We ran r2SCAN+D3(BJ)+SOC on the scandium palladium germanide Sc2Pd2Ge (C2/c, monoclinic) (remark: doubtful: it includes the strain energy of another functional's geometry) and found that its enthalpy of formation is -0.94 eV per atom.
When the (110) surface of Ti3WRu2 intermetallic (P4/mmm, tetragonal) (film thickness 4.3 Å) is calculated with MS0, the vacuum work function is 4.14 eV.
We ran HSE06 on the (11-20) surface of magnesium lead selenide MgPbSe2 (R3m, rhombohedral) (film thickness 10.0 Å) and found that its theoretical direct gap E_g,dir is 2.497 eV.
When a neutral Te vacancy (site 1 of 2) in W3Se2Te4 (P-6m2) (36-atom cell, from the pure elements) is calculated with r2SCAN+rVV10, the E_form is 2.51 eV.
When the (100) surface of Hg3Zn2Te5 (C2) (5.0 Å film) is calculated with vdW-DF3-opt2, the electron affinity is 3.56 eV.
We ran PBEsol on HfFe6Ga6 intermetallic (Immm, orthorhombic) and found that its DOS within ~0.4 eV of E_F is 0.593 states/eV per atom, its spin polarization P close to the Fermi level is -29.26 % and its largest on-site spin moment is 1.822 Bohr magnetons.
When Cd substituting for Al (site 2 of 7) in MoAl4 intermetallic (P1, triclinic) (sublattice concentration 1/24) is calculated with optB88-vdW, the DOS within ~0.4 eV of E_F is 0.402 states/eV per atom.
When Ti2WAl intermetallic (P4/mmm, tetragonal) is calculated with PBEsol, the stiffness matrix element C13 is 106.5 GPa, the stiffness matrix element C33 is 214.3 GPa, the stiffness matrix element C44 is 85.63 GPa, the Poisson's ratio (Voigt–Reuss–Hill average) is 0.281, the longitudinal wave velocity of the polycrystalline aggregate is 5.649 km/s and the v_t (polycrystal) is 3.117 km/s.
We ran r²SCAN on a neutral missing N atom in chromium nickel nitride CrNiN2 (I-42d, tetragonal) (32-atom simulation cell, with respect to the elemental phases) (remark: doubtful: it includes the strain energy of another functional's geometry) and found that its E_form is 1.65 eV.
We ran PBEsol on Ti3Rh2Cu2Al intermetallic (Pmm2, orthorhombic) and found that its average volume per atom is 14.2 Å^3/atom.
When the (100) surface of Mg2Pd intermetallic (I4/mcm, tetragonal) (film thickness 6.3 Å) is calculated with HISS, the DOS within ~0.2 eV of E_F is 0.357 states/eV per atom.
We ran LDA on Hf4ZrRh intermetallic (P4/mmm, tetragonal) and found that its DOS within ~0.4 eV of E_F is 1.038 states/eV per atom.
When V substituting for Sn in D019 Ti3Sn (P63/mmc) (1 in 6) is calculated with PBEsol, the ΔE_sub is 1.96 eV.
When the Pb5SSe3Te(010) surface (Cm, monoclinic) (film thickness 8.7 Å) is calculated with PBEsol, the IP is 4.70 eV.
We ran M08-HX on Sb substituting for S (site 3 of 5) in tin platinum sulfide Sn4PtS10 (P-3m1, trigonal) (sublattice concentration 1/30) (remark: doubtful) and found that its theoretical largest eigenvalue gap in the neighborhood of the Fermi level is 0.885 eV, its net spin magnetic moment per cell is 0.000 Bohr magnetons and its largest on-site spin moment is 0.000 Bohr magnetons.
When Au substituting for Sn in tin aluminum oxide SnAl4O7 (Pmn2_1, orthorhombic) (sublattice concentration 1/4) is calculated with PBE0, the theoretical largest eigenvalue gap in the neighborhood of the Fermi level is 3.021 eV, the theoretical HOMO-LUMO gap is 2.077 eV, the net spin magnetic moment per cell is 1 Bohr magnetons and the largest on-site spin moment is 0.483 Bohr magnetons.
We ran DSH on the rubidium lithium arsenide Rb2LiAs (Cmcm, orthorhombic) and found that its theoretical largest eigenvalue gap in the neighborhood of the Fermi level is 1.627 eV and its theoretical HOMO-LUMO gap is 1.627 eV.
When the Sb2Sr2Te(100) surface (I4/mmm, tetragonal) (film thickness 4.3 Å) is calculated with r²SCAN, the electron affinity is 3.13 eV.
We ran HISS on the AsBi2Te(10-10) surface (R-3m, rhombohedral) (film thickness 7.8 Å) (remark: doubtful) and found that its DOS within ~0.2 eV of E_F is 0.377 states/eV per atom.
We ran MACE-MPA-0 (machine-learned potential) on a neutral missing N atom (next to 3 Sc and 3 Ti) in scandium titanium nitride Sc5Ti3N8 (R-3m, rhombohedral) (32-atom simulation cell, with respect to the elemental phases) and found that its E_form is 3.81 eV.
When Lu2Sn2O7 (Fd-3m) is calculated with HSE03, the lowest photon energy hν with α ≥ 10 μm⁻¹ is 5.655 eV, the R at 589 nm is 10.78 %, the refractive index at 589 nm is 1.978, the extinction coefficient at 589 nm is 0.000, the refractive index at 193 nm is 2.290 and the extinction coefficient at 193 nm is 0.460.
When the (010) surface of tungsten molybdenum silicide WMo2Si6 (Fmmm, orthorhombic) (film thickness 7.8 Å) is calculated with HSE06 (remark: doubtful: it includes the strain energy of another functional's geometry), the surface formation energy is 2.69 J m-2.
When the scandium indium gallium oxide ScIn3Ga4O12 (C2/m, monoclinic) is calculated with PBEsol, the v_t (polycrystal) is 3.512 km/s and the Debye temperature derived from elastic moduli is 520.1 K.
When P substituting for Se in wurtzite magnesium selenide (P6_3mc, hexagonal) (sublattice concentration 1/24) is calculated with AM05, the theoretical largest eigenvalue gap in the neighborhood of the Fermi level is 2.074 eV and the theoretical HOMO-LUMO gap is 0.259 eV. Measurements on undoped MgSe (zinc blende, F-43m) find a band gap of 4.05 eV (300 K).
When the Mg6SSe5(010) surface (C2/m, monoclinic) (film thickness 11.5 Å) is calculated with optB86b-vdW, the electron affinity is 3.92 eV.
We ran PBEsol on Be3STe3Zn (R3m, rhombohedral) and found that its theoretical E_gap is 1.69 eV.
We ran r²SCAN on the barium indium bismuth phosphide Ba2In2Bi2P (C2/m, monoclinic) and found that its shortest interatomic distance is 2.606 Å.
When Cd substituting for Zn (site 2 of 4) in S7SeZn8 (P-4m2, tetragonal) (with 12.5% cadmium) is calculated with HISS, the theoretical largest eigenvalue gap in the neighborhood of the Fermi level is 3.365 eV and the theoretical HOMO-LUMO gap is 3.365 eV.
When Ir substituting for Ge in Fe3Ge (Pm-3m) (1 in 8) is calculated with N12, the DOS within ~0.4 eV of E_F is 1.004 states/eV per atom, the spin polarization P close to the Fermi level is -31.88 %, the net spin magnetic moment per cell is 50.17 Bohr magnetons and the largest on-site spin moment is 2.141 Bohr magnetons.
We ran r2SCAN+rVV10 on a sheet of Ca2MnBr6 (C2/m) (2 layers) and found that its electron affinity is 3.69 eV.
We ran HISS on the magnesium titanium oxide Mg6TiO8 (Fm-3m, cubic) and found that its theoretical largest eigenvalue gap in the neighborhood of the Fermi level is 6.489 eV and its theoretical HOMO-LUMO gap is 6.489 eV.
When the (11-20) surface of strontium magnesium fluoride SrMg2F6 (P-31m, trigonal) (film thickness 7.9 Å) is calculated with HSEsol, the theoretical direct gap E_g,dir is 8.117 eV.